{"compound": "ordered InSe0.5S0.5", "space_group": "Pmn21", "system": "(110) face, 7.6 Å thick film", "method": "revTPSS", "remark": "doubtful: it includes the strain energy of another functional's geometry", "surface formation energy [J/m^2]": 0.41}
{"compound": "HfZrSbAs", "space_group": "P-3m1", "system": "(11-20) surface, 3.9 Å film", "method": "PBEsol", "work function φ [eV]": 4.64}